At the r2SCAN+rVV10 level, PtHfVSe6 (P3m1) shows an electronic density of states near the Fermi level (within about 0.2 eV) of 0.306 states/eV per atom, a spin polarisation near the Fermi level of 70.64 % and a maximum site-projected spin moment of 1.605 μB.